At the DFT-HSE06 level, CaCuIn (P-62m) shows a DOS within ~0.2 eV of EF of 0.427 states/eV per atom.
According to DFT-PBEsol, WMo2Ge4Si2 (Fmm2) has a DOS within ~0.2 eV of EF of 0.169 states/eV per atom, a G_VRH of 163.5 GPa, a Young's modulus (Voigt–Reuss–Hill average) of 383.9 GPa, a Poisson's ratio (Voigt–Reuss–Hill average) of 0.174, a polycrystalline longitudinal sound velocity of 6.677 km s⁻¹ and an isotropic aggregate VS of 4.195 km s⁻¹.